First-principles data

* TiMn2 (P63/mmc): PBEsol mean density of states in a window of roughly ±0.4 eV centred on E_F 1.348 states/eV per atom, spin polarisation near the Fermi level 1.10 %, largest atomic spin magnetic moment 0.093 Bohr magnetons
* orthorhombic AgInO (Pma2), uniaxial strain ε = +1.6% along [010]: optB88-vdW mean density of states in a window of roughly ±0.4 eV centred on E_F 0.151 states/eV per atom
* triclinic WNb2TaO8 (P-1), uniaxial strain ε = -1% along [010]: PBEsol mean density of states in a window of roughly ±0.4 eV centred on E_F 0.432 states/eV per atom, ΔE vs. the undeformed cell 1.048 meV per atom, uniaxial stress σ (positive in tension) -3.026 GPa
* TaCo3 (R-3m), +4.5% uniaxial strain along [0001]: MS2 mean density of states in a window of roughly ±0.4 eV centred on E_F 0.765 states/eV per atom
* MnZn6 (Cmmm): AM05 mean density of states in a window of roughly ±0.4 eV centred on E_F 0.491 states/eV per atom, spin polarisation near the Fermi level -35.35 %, largest atomic spin magnetic moment 2.762 Bohr magnetons
* tetragonal ZrW3GeSi7 (I4mm): PBEsol mean density of states in a window of roughly ±0.4 eV centred on E_F 0.270 states/eV per atom
* trigonal TaW3S4Se4 (P3m1): GFN1-xTB (tight binding) mean density of states in a window of roughly ±0.4 eV centred on E_F 0.286 states/eV per atom
* orthorhombic NbZrHf2O8 (Pmm2), ε_biax = +1.5% in the (001) plane, all other strains zero: PBEsol (remark: doubtful) mean density of states in a window of roughly ±0.4 eV centred on E_F 0.253 states/eV per atom
* hexagonal Mo5Si3 (P6_3/mcm): r²SCAN (remark: doubtful: the average over energy may be far from the value at the Fermi level itself, and can even change the other way) mean density of states in a window of roughly ±0.4 eV centred on E_F 0.787 states/eV per atom
* trigonal PbSiCSn (P3m1), same cell size and shape as GeSiCSn: PBEsol mean density of states in a window of roughly ±0.4 eV centred on E_F 0.393 states/eV per atom
* ReMo3S8 (P-6m2): rev-vdW-DF2 mean density of states in a window of roughly ±0.4 eV centred on E_F 0.268 states/eV per atom
* orthorhombic Ti3HfSi4 (Pmc2_1): LDA mean density of states in a window of roughly ±0.4 eV centred on E_F 0.374 states/eV per atom, relative energy E_rel (reference: Pm ordering) 8.031 meV per atom
* Al2NP (P3m1): PBE+D3 mean density of states in a window of roughly ±0.4 eV centred on E_F 0.156 states/eV per atom
* rhombohedral Nb5ZrC6 (R32), under 3 GPa pressure: PBE (remark: doubtful: the average over energy may be far from the value at the Fermi level itself, and can even change the other way) mean density of states in a window of roughly ±0.4 eV centred on E_F 0.736 states/eV per atom
* rhombohedral CuLiPO4 (R-3): PBE (remark: not the ground state; doubtful) mean density of states in a window of roughly ±0.4 eV centred on E_F 0.418 states/eV per atom
* rhombohedral Ga4Fe6Li (R-3m), -3% biaxial strain parallel to (0001): PW91 mean density of states in a window of roughly ±0.4 eV centred on E_F 0.561 states/eV per atom, spin polarisation near the Fermi level -24.23 %, largest atomic spin magnetic moment 1.931 Bohr magnetons
* CuGa5Se8 (F-43m), on the lattice of CuAl5Se8: TPSS mean density of states in a window of roughly ±0.4 eV centred on E_F 0.220 states/eV per atom
* MnOF (Pnma), -1% biaxial strain in the (100) plane: rev-vdW-DF2 mean density of states in a window of roughly ±0.4 eV centred on E_F 0.214 states/eV per atom, spin polarisation near the Fermi level 98.37 %, largest atomic spin magnetic moment 3.698 Bohr magnetons, ΔE vs. the undeformed cell 2.161 meV per atom, mean in-plane normal stress in the tension-positive convention -2.721 GPa
* Ru5Pt (Pmmn), +0.75% biaxial strain in the (001) plane: r²SCAN mean density of states in a window of roughly ±0.4 eV centred on E_F 0.939 states/eV per atom, ΔE vs. the undeformed cell 2.922 meV per atom, mean in-plane normal stress in the tension-positive convention 4.720 GPa
* tetragonal GaCuMnCr (P4mm), under 12 GPa pressure: LDA mean density of states in a window of roughly ±0.4 eV centred on E_F 0.599 states/eV per atom, largest atomic spin magnetic moment 2.568 Bohr magnetons
* trigonal SnW3S3Se5 (P3m1): PBE+D3(BJ) mean density of states in a window of roughly ±0.4 eV centred on E_F 0.159 states/eV per atom
* trigonal InHgPt (P3m1), P3m1 chemical order, 67% hetero-pairs: optB88-vdW mean density of states in a window of roughly ±0.4 eV centred on E_F 0.415 states/eV per atom
* monoclinic CdTlMg10 (C2): PBE mean density of states in a window of roughly ±0.4 eV centred on E_F 0.391 states/eV per atom
* cubic InSb (Pa-3): PBEsol mean density of states in a window of roughly ±0.4 eV centred on E_F 0.187 states/eV per atom